Crystal & Case & Method & Remark & E$_{seg}$ at the most favorable segregation site, relative to a substitutional site in bulk Ir (negative if bound) [eV] \\
\hline
germanium at the Σ3 (112)[1-10] symmetric tilt grain boundary in fcc iridium & one solute atom per 0.72 nm² & RPBE & the same calculation in r2SCAN missed its lab check & -0.56 \\